Computed values

At the AM05 level, Fe_In (site 2 of 2) in indium antimonide-IV (Cmcm) (1 in 12) (remark: doubtful: it includes the strain energy of another functional's geometry) shows a substitution energy of 1.8 eV.
At the HISS level, MnAg7AuCu2 (Cm) shows a calculated band gap of 0.0 eV.
According to HSEsol, AgAlMg2Se4 (I-42m) has a calculated band gap of 2.7 eV.
At the PBEsol level, Pb_Al (site 2 of 3) in Al5GaP6 (R3) (1 in 20) (remark: doubtful: the k-mesh, or the interpolation on it, may be too coarse) shows a net spin moment of the cell of 0.258 μB and a largest spin moment on one atom of 0.028 μB.
At the PET-OMAD-S (machine-learned potential) level, a neutral Au-on-Sn antisite (site 1 of 3) in Ba2Au3Sn4As (P-4m2) (30-atom cell, from the pure elements) shows a defect formation energy of 0.6 eV.
According to HSE06+BSE, LaSbO4 (lanthanum orthoantimonate) (C2/c) has a reflectance at 589 nm of 11.32 % and a refractive index at 589 nm of 2.014.
At the HSE06 level, a (11-20) film of CaPtAl2 (about 9 Å thick (on the ordered crystal's own axes)) shows a calculated band gap of 0.0 eV.
According to HSE06, a (010)-oriented ordered Mg0.5Hg0.5S surface (Cm) (3.8 Å film) has a calculated band gap of 3.1 eV.